## ZrO2 (zirconium oxide) (P4_2/nmc), tetragonal structure, uniaxial tension along [100], other stresses relaxed
DFT (r2SCAN) results
remark: past the first instability in r2SCAN
strain energy (at 32.5% tensile strain): 431.6 meV/atom
strain energy (at 35% tensile strain): 479.2 meV/atom
strain energy (at 37.5% tensile strain): 526.6 meV/atom
strain energy (at 40% tensile strain): 573.3 meV/atom

## amorphous In-Zn oxide (In:Zn = 5:1), Zn atom (bonded to 4 O at 1.90 to 2.19 Å), defect-free, quenched sample 7
LAK on r2SCAN geometries results
remark: such values missed their lab check; a learned potential made the glass
quadrupole coupling C_Q of ⁶⁷Zn: 29.7 MHz

## dangling bond on a silicon atom with two nitrogen and one oxygen nearest neighbors, in the vicinity of the Si4O5N2/Si(001) interface, 1.9 Å into the amorphous Si4O5N2 from interface 1, total charge 0, reaction: Si-Cl + H2O → Si-OH + HCl
HSE06 + transition-state theory with a kT/h prefactor results
remark: one path at one site in one model; more than one step, with one saddle converged; not checked against measurements
log10 of the zero-point-corrected forward rate per second (at 125 °C): -9.7
log10 of the zero-point-corrected forward rate per second (at 400 °C): -0.2
log10 of the zero-point-corrected reverse rate per second (at 125 °C): -15.2
log10 of the zero-point-corrected reverse rate per second (at 400 °C): -3.5

## amorphous In-Zn mixed oxide with a molar In-to-Zn ratio of 1:3, Zn atom (bonded to 4 O at 1.95 to 2.00 Å) (the higher in coupling of 2 such), non-defective cell, melt-quench realization 7
r2SCAN with semicore states results
remark: such values missed their lab check; a learned potential made the glass
quadrupole coupling C_Q of ⁶⁷Zn: 17.4 MHz

## Al2O3 on Al0.25Ga0.75N(0001), Al atom (bonded to 5 O at 1.80 to 2.08 Å; 1.9 Å from the defect's centre; 2.9 Å into the amorphous Al2O3 from the interface at the Ga face (0001) of Al0.25Ga0.75N) at an O vacancy (charge 0; 3.0 Å into the amorphous Al2O3 from the interface at the Ga face (0001) of Al0.25Ga0.75N) in a stack
hybrid DFT (HSE06) results
remark: one small model of the interface; the glass has partly ordered
intrinsic-atomic-orbital (IAO) charge of Al (ground state): 1.01 e

## 4H-carborundum, (S_C + F_i) complex, 4H polytype, charge -1, on the C site with 4 Si at 1.88 to 1.90 Å, atom: F with 3 Si at 1.88 to 1.93 Å, 5 C at 2.29 to 2.35 Å and 1 S at 2.32 Å, part of the defect
DFT (r2SCAN) results
Bader charge of F (ground state): -0.96 e

## reaction Rh(MeCp)(chd)* → Rh(chd)* + (MeCp)* on Rh(111) precovered with 7.6 O per nm², 1.57 nm² cell, chd: 1,3-cyclohexadiene
harmonic transition-state theory on RPBE//rev-vdW-DF2 results
remark: the layer has a lower arrangement that the search missed; the search may have missed a lower arrangement of the layer; any barrier to entering the layer is left out; may be too fast, as any rise to the separated fragments isn't counted
log10 of the reaction probability per collision from the gas (300 °C, if the layer doesn't block it): -20.9

## O diffusion along the coincidence interface of Cu(111) with C-terminated 3C-SiC(-1-1-1), 13:9 surface unit cells, twist angle 13.9°, in-plane strain in SiC of -1.4% and -1.4%
DFT (r2SCAN) results
remark: this method missed its lab check; an idealized interface
segregation energy from its most stable site in bulk Cu (negative if bound): -1.03 eV